Simulation summary

Q: What does RPBE//rev-vdW-DF2 give for SiH2Cl adsorbed on Ni/Si-terminated NiSi(111) precovered with 1.9 (Cp) per nm² (1.54 nm² cell) (remark: the same calculation in rev-vdW-DF2 missed its lab check on clean surfaces)?
A: The formation energy referenced to gas-phase SiH4, HCl and H2 is -1.26 eV.

Q: What does LAK + Boltzmann transport with a constant mean free path give for Cr2B (space group I4/mcm) (r2SCAN structure) (remark: not checked against measurements; the lattice has imaginary phonons at 295 K in one or more functionals)?
A: The transverse ordinary magnetoresistance Δρ/ρ0 (three-axis mean, B × mean free path = 100 T·nm) is 1.9 %, the transverse ordinary magnetoresistance Δρ/ρ0 (three-axis mean, B × mean free path = 1000 T·nm) is 43 %, the orbital magnetoresistance with field parallel to current (average of three axes, B times mean free path = 100 T nm) is 1.0 % and the orbital magnetoresistance with field parallel to current (average of three axes, B times mean free path = 1000 T nm) is 18 %.

Task: estimate the ωB97X-D3(BJ) result for gaseous AlBr3(thf) (name: tribromo(tetrahydrofuran)aluminium).
Answer: θ_max(Br–Al–O) 103 °

Task: estimate the r²SCAN+rVV10//rev-vdW-DF2 result for Al(C2H5)(CH3) on the Al-terminated (110) surface of Al3Ta (remark: the same calculation in rev-vdW-DF2 missed its lab check).
Answer: formation energy E_f with respect to solid aluminum and gaseous CH4 and H2 1.56 eV

Task: estimate the HSE06 (relaxed in HSE06) result for an O2 molecule at an interstitial site in amorphous InGaZnO with an In:Ga:Zn ratio of 2:3:1 (site: beside a void, form at q = 0: triplet O2, metal bonds: none on either O) (remark: a learned potential made the glass; not checked against measurements, and a related check on crystals missed; one site in one model; includes a lasting rearrangement of the glass).
Answer: charge-state transition level (0/-1) under the CBM 0.70 eV and charge-state transition level (-1/-2) under the CBM 0.67 eV

Task: estimate the DFT-HSE06 result for B on Si's site next to interstitial C in 4H-SiC (space group P63mc) (4H polytype, charge 0, spin 1/2, on the hexagonal site of Si, about Cs symmetry, nucleus: Si with 4 C at 1.87 to 1.94 Å, 2.94 Å from the atom with the most spin, mean of 2 alike).
Answer: spin-up minus spin-down electron count in the atom's Voronoi cell 0.034 electrons, spin-up minus spin-down s occupation in the atom's PAW sphere 0.009 electrons, PAW-sphere p spin population of the atom 0.016 electrons and Nd↑ − Nd↓ in the atom's PAW sphere 0.001 electrons

Task: estimate the DFT-r2SCAN result for a freestanding (110) thin film (t = 1.36 nm) of moly disilicide (space group I4/mmm, #139) (at 300 K, for charge transport in the [1-1-1] direction in a slab of 6 atomic planes) (remark: not checked against measurements).
Answer: ballistic conductance per unit width for a Fermi level shift of -0.2 eV 5.01 G₀/nm, ballistic conductance per unit width for a Fermi level shift of -0.1 eV 4.75 G₀/nm, ballistic conductance per unit width for a Fermi level shift of +0.1 eV 5.81 G₀/nm and ballistic conductance per unit width for a Fermi level shift of +0.2 eV 6.13 G₀/nm

Task: estimate the LAK on r²SCAN geometries result for an O atom (bonded to 1 In, 1 Ga and 1 Zn at 1.82 to 2.02 Å) in amorphous InGaZnO4 (cooled at 270 K/ps) (defect-free, quenched sample 6) (remark: such values missed their lab check; a learned potential made the glass).
Answer: oxygen-17 quadrupolar coupling C_Q 5.20 MHz

Q: What does PBEsol on HSE06 geometries give for O on N's site next to a vacancy of N in Si2N2O (space group Cmc21) (charge -1, spin 1/2, about C1 symmetry, nucleus: N with 3 Si at 1.69 to 1.88 Å, 1.88 Å from the atom with the most spin)?
A: The a_iso(¹⁴N) is 60.8 MHz, the axial part b of the ¹⁴N hyperfine interaction (A∥ = a_iso + 2b) is 2.48 MHz, the ¹⁴N NQCC is -1.96 MHz and the spin-up minus spin-down electron count in the atom's Voronoi cell is 0.073 electrons.

Task: estimate the rev-vdW-DF2 result for *SiCl2F → *SiClF + *Cl on t-WSi2(112) (tetragonal phase, Si-terminated) (remark: this method missed its lab check; the saddle has no imaginary mode on a rigid slab; the surface itself rearranges).
Answer: activation barrier relative to the adsorbed reactant 0.14 eV

Q: What does ωB97M-V//ωB97X-D3(BJ) give for a reaction intermediate of WOCl4 + BH3 → WH(O)Cl3 + BH2Cl (ligand exchange, gas phase) (2S+1 = 1, both reactant-side and product-side bonds present) (remark: not checked against measurements)?
A: The H_rel (298 K, separated reactants as zero) is -60.5 kJ mol⁻¹.

Task: estimate the ωB97M-V//ωB97X-D3(BJ) result for the gas-phase dissociation Cu(O2CH)⁻ (rearranged) → Cu + O2CH⁻ (remark: not checked against measurements).
Answer: 0 K dissociation energy 1.33 eV

Task: estimate the HSE06+D3(BJ)//r²SCAN+rVV10 result for Zn_2 on clean monoclinic HfO2(-111) (lowest-energy structure found, unreacted with the surface) (remark: the same calculation in r2SCAN+rVV10 missed its lab check).
Answer: binding energy per atom relative to isolated adatoms (positive = bound) 0.03 eV, energy cost of splitting off one atom as an isolated adatom 0.07 eV and cluster binding energy per atom with respect to atoms in vacuum (> 0 if bound) 0.49 eV

Task: estimate the B2GP-PLYP-D3(BJ)//ωB97X-D3(BJ) result for the gas-phase dissociative ionization e⁻ + SiMe3(dmae) → SiMe3⁺ + dmae + 2 e⁻ (dmae: 2-dimethylaminoethoxo) (remark: not checked against measurements).
Answer: thermochemical onset at 0 K 11.26 eV

Q: What does r²SCAN+rVV10 give for one Xe atom in amorphous SiC:H with a hydrogen content of 42 at.% (simulation cell Si40C44H60) (lowest-energy solute site in one amorphous cell, centred 2.22 Å from the nearest atom of the solute-free host, minimum solute–host separation r(Xe–H) = 2.44 Å) (remark: not checked against measurements; the glass is a bond-switching model)?
A: The E(host + dissolved gas) − E(host) − E(free gas) is 0.60 eV and the ZPE correction to E_sol is 0.01 eV.

Q: What does r²SCAN+rVV10 give for Sc in place of Zr at the 180° domain wall on (010) in polar orthorhombic (Pca21) ZrO2 (with the tetragonal pattern kept and the polar layers in register, charge -1, defect at (0, 0, 0) of the non-polar parent's cell, one defect per 54 Å² of wall, wall moving with oxygen staying in its cation tetrahedron) (remark: not checked against measurements; the wall slides freely from some places; uncorrected for its images' field, which can attract the wall)?
A: The largest overall uphill energy for the domain wall to get past the defect, easier of the two directions is 0.283 eV and the largest overall uphill energy for the domain wall to get past the defect, harder of the two directions is 0.283 eV.

Task: estimate the optB88-vdW//r²SCAN+rVV10 result for the reaction HfCl4 → HfCl3* + Cl* at a full inhibitor layer of butanethiol (bound by BuSH + OH* → C4H9S* + H2O; 5.6 per nm²) on Cu2O(100) with a bridging OH density of 5.6 nm⁻², as a model of the native oxide on Cu (1.43 nm² periodic slab model) (remark: not checked against measurements; from a constrained structure, not a true saddle).
Answer: transition-state energy relative to the separated reactants 3.81 eV, ΔE‡ (from the adsorbed state) 4.25 eV and shift of the transition-state energy by the inhibitor, inhibited less uninhibited surface, each at its best site 4.80 eV

Task: estimate the DFT-PBEsol result for a freestanding (11-20) thin film (t = 0.49 nm) of cobalt metal (space group P6_3/mmc, #194) (4-layer slab).
Answer: largest atomic moment, m_max 1.83 μ_B, lowest site magnetic moment (largest moment taken as positive) 1.60 μ_B and net magnetic moment per 8-atom cell (sum of atomic moments) 13.72 μ_B

Q: What does optB88-vdW//rev-vdW-DF2 give for MoO(HCl)(NH2)Cl3 on Mo/N-terminated β-Mo2N(001) (remark: the same calculation in rev-vdW-DF2 missed its lab check; some starts fell apart, so it may be short-lived)?
A: The energy of formation from Mo(s), HCl(g), NH3(g), H2O(g) and H2(g) is -5.54 eV.

Task: estimate the DFT-HSE06 result for a substitutional W impurity at the Ce site in fluorite ceric oxide.
Answer: zero-phonon energy for hole capture at a centre of charge +1 3.05 eV, reorganization energy for hole capture by the q = +1 defect 0.88 eV, average vibrational quantum for hole capture by a center of charge +1 63 meV, lower limit of the Huang-Rhys parameter for hole capture at q = +1 14.1, classical hole capture barrier (q = +1) 1.33 eV and emission maximum assuming radiative hole capture by a center of charge +1 2.17 eV

Q: What does optB88-vdW//rev-vdW-DF2 give for H2 on (CH3)3CN-precovered Mo(110) (2.9 (CH3)3CN/nm²) (periodic surface cell of 1.75 square nanometres) (remark: the same calculation in rev-vdW-DF2 missed its lab check on clean surfaces; an adsorbed state may be short-lived; it may split as it lands)?
A: The ΔE_ads (negative for stable adsorption) is -0.33 eV.

Task: estimate the DFT-HSE06 result for a substitutional Si impurity at the O site in dysprosium sesquioxide (space group Ia-3, #206).
Answer: zero-phonon energy for hole capture at a centre of charge +3 3.19 eV, reorganization energy for hole capture by the q = +3 defect 0.90 eV, average vibrational quantum for hole capture by a center of charge +3 50 meV, lower limit of the Huang-Rhys parameter for hole capture at q = +3 17.9, classical hole capture barrier (q = +3) 1.46 eV and emission maximum assuming radiative hole capture by a center of charge +3 2.29 eV

Task: estimate the harmonic transition-state theory on optB88-vdW//rev-vdW-DF2 result for the reaction Rh(Me-amd)* → Rh(CH3NC(CH3)NCH2)* + H* on Rh(111) (Me-amd: N,N'-dimethylacetamidinate) (remark: the same calculation in rev-vdW-DF2 missed its lab check on barriers).
Answer: log10 of the forward rate constant in s⁻¹ at 200 °C 6.7, log10 of the forward rate constant in s⁻¹ at 300 °C 7.7, log10 of the forward rate constant in s⁻¹ at 400 °C 8.4 and 300 °C reverse rate constant per site at unit coverages, log10(k/s⁻¹) 5.5

Task: estimate the DFT (LDA) result for Ca and Zr co-doped wurtzite AlN (16.7% and 16.7% of cation sites, respectively) (fully relaxed, single Al32Ca8Zr8N48 SQS, single domain) (remark: not checked against measurements).
Answer: piezoelectric stress constant e33 2.08 C/m2, piezoelectric stress constant e31 -0.78 C/m2, piezoelectric stress constant e15 -0.36 C/m2 and effective thin-film piezoelectric coefficient e31,f -2.01 C/m2